## Si(100)-2×1 with the dangling bond of every dimer atom saturated by one F, etch step (*O)2(*SiF)SiF + HF(g) → (*O)2SiF2 + *SiHF (HF breaking the Si-Si dimer bond; O inserted in two of its back bonds), 1.18 nm² cell
HSE06-D3(BJ)//r2SCAN+rVV10 results
remark: r2SCAN+rVV10 missed its lab check on barriers
intrinsic activation barrier (referenced to the adsorbed reactants): 1.76 eV
ETS (relative to separated reactants): 1.53 eV
backward barrier: 3.37 eV
overall forward barrier (maximum energy rise between any two states in reaction order): 1.76 eV

## α-cristobalite SiO2(101) surface with a single-silanol density of 4.9 nm⁻², reaction O-Hf(NEtMe)3* + AcOH → O-Hf(NEtMe)2(OAc)* + HNEtMe (co-reactant's ligand exchange; following O-H* + Hf(NEtMe)4 → O-Hf(NEtMe)3* + HNEtMe; the grafted Hf is bonded to one O and one OH of the surface), 1.63 nm² cell
r2SCAN+rVV10 results
remark: this method missed its lab check on barriers; a higher saddle may lie on the way; the saddle may be that of another motion
transition-state energy relative to the adsorbed state: 0.61 eV
TS energy vs. separated reactants: -0.27 eV

## β-Si3N4(0001) with 6.0 NH2 and 6.0 NH per nm², etch step (*N)2(*NH)Si(NH2) + COF2(g) → (*N)2(*NH)SiF + NH2(COF)(g) (COF2 replacing NH2), 1.50 nm² cell
rev-vdW-DF2//r2SCAN+rVV10 results
remark: r2SCAN+rVV10 missed its lab check on barriers; a barrierless path may exist
ΔE‡ relative to the adsorbed state: 0.58 eV
ETS relative to the separated reactants: 0.03 eV
reverse barrier from the adsorbed products: 2.28 eV
effective barrier including desorption, defined as the largest rise from any state to a later state: 0.64 eV

## otherwise H-passivated Si(110) surface, reaction AsH3(g) → AsH2* + H* (dissociative adsorption; AsH2 goes to the Si atom and H to the Ge atom) at two bonded surface atoms (bare Si and bare Ge), 1.25 nm² cell
r2SCAN+rVV10 results
remark: this method missed its lab check on barriers
transition-state energy relative to the adsorbed state: 0.55 eV
TS energy vs. separated reactants: -0.26 eV
reverse activation barrier Ea(rev): 1.88 eV